r2SCAN on HSE06 geometries gives the (Ba_Hf–W_Hf) defect complex in monoclinic HfO2 (charge -1, spin 1/2, about C1 symmetry, nucleus: O with 1 W at 2.11 Å and 3 Hf at 2.17 to 2.36 Å, 2.11 Å from the atom with the most spin) a ¹⁷O NQCC of -1.59 MHz and a spin-up minus spin-down electron count in the atom's Voronoi cell of 0.058 electrons.